Sb2Te3, recoiling Sb atom, tetradymite structure, bonded to 6 Te, 140-atom cell at 0 K, at r2SCAN+rVV10's lattice, kicked about 3° off the line of one of its bonds, away from that neighbour, 3° from pointing at a bonded neighbour, 127° from the c axis, on a line that passes 0.2 Å from the Te atom 3.2 Å ahead, one trajectory after a recoil of 22.6 eV; PBEsol on r2SCAN geometries (remark: not checked against measurements); excess energy of the relaxed damaged cell over the undamaged cell 2.55 eV